## clean (111) surface of copper, tricarbonyl(trimethylenemethane)ruthenium adsorbed on a full inhibitor layer of hexanethiol (bound by HexSH → C6H13S* + ½ H2; 6.1 per nm²), less one molecule per cell,, 1.48 nm² cell
r²SCAN+rVV10 results
shortest H···H distance between the molecule and an inhibitor: 2.27 angstrom
z-position of the precursor Ru relative to the top heavy atom of the undisturbed layer: 2.0 angstrom
adsorbate net charge from Bader analysis: -0.01 e